ScInS$_2$ (P$\bar{3}$m1)
functional: DFT (PBEsol)
E$_f$: -1.30 eV atom⁻¹

AuCuTe (Cmcm)
functional: r2SCAN meta-GGA
E$_f$: 0.00 eV atom⁻¹

Co$_3$Ni$_3$Sn$_2$ (R3m)
functional: BEEF-vdW
E$_f$: 0.01 eV atom⁻¹

PdNiCuIn (Pmmm)
functional: N12
E$_f$: -0.27 eV atom⁻¹

Al$_6$SbAs$_5$ (R3)
functional: DFT (PBEsol)
E$_f$: -0.36 eV atom⁻¹

MoCu$_3$RuNi$_3$ (Cm)
functional: DFT (PBEsol)
E$_f$: 0.13 eV atom⁻¹

IrNiAg$_3$Pt$_2$ (Cm)
functional: r2SCAN meta-GGA
E$_f$: 0.19 eV atom⁻¹

Mn$_2$FeIr$_2$CoAl$_2$ (P$\bar{4}$m2)
functional: PET-OMat-S (machine-learned potential)
E$_f$: -0.45 eV atom⁻¹

TaSn$_4$S$_6$Se$_4$ (P3m1)
functional: r2SCAN+D3(BJ)-ATM+SOC
E$_f$: -0.60 eV atom⁻¹

Rh$_3$PtAl$_4$ (Pmmm)
functional: DFT (PBEsol)
E$_f$: -1.05 eV atom⁻¹

Hf$_3$V$_5$Zn$_2$ (Amm2)
functional: PET-OMat-S (machine-learned potential)
E$_f$: 0.07 eV atom⁻¹

La$_4$In$_5$Te$_{13}$ (Pbam)
functional: DFT-LDA
E$_f$: -0.88 eV atom⁻¹

SrLa2Te2F4 (I4/mmm)
functional: OFR2
E$_f$: -3.20 eV atom⁻¹

LaRuFeSi$_2$ (I$\bar{4}$m2)
functional: PET-OMat-S (machine-learned potential)
E$_f$: -0.72 eV atom⁻¹

EuCuAs (P$\bar{6}$2m)
functional: DFT (PBEsol)
E$_f$: -0.78 eV atom⁻¹

W$_2$Ru$_2$Cu$_3$Ni (Cm)
functional: r2SCAN+rVV10
remark: doubtful: it includes the strain energy of another functional's geometry
E$_f$: 0.23 eV atom⁻¹

Ni$_4$Pd$_3$In$_3$ (P2/m)
functional: DFT (PBEsol)
E$_f$: -0.09 eV atom⁻¹

SnWS2Se2 (C2/m)
functional: HSE06 hybrid DFT
remark: doubtful: it includes the strain energy of another functional's geometry
E$_f$: -0.31 eV atom⁻¹

Co$_2$AlSi$_2$ (P$\bar{3}$m1)
functional: r2SCAN+rVV10
E$_f$: -0.47 eV atom⁻¹

Ni$_3$Fe (Pmmm)
functional: r2SCAN meta-GGA
E$_f$: -0.07 eV atom⁻¹

Rb$_2$PbHfSe$_4$ (P2/m)
functional: PET-OMat-S (machine-learned potential)
E$_f$: -1.12 eV atom⁻¹

SrHgGeSe4 (Ama2)
functional: PET-OMat-S (machine-learned potential)
E$_f$: -0.77 eV atom⁻¹

SrAg$_2$GeS$_3$Se (P2$_1$)
functional: PET-MAD-S 1.6 (machine-learned potential)
E$_f$: -0.88 eV atom⁻¹

CsNa$_2$As (R$\bar{3}$m)
functional: mBEEF
E$_f$: -0.45 eV atom⁻¹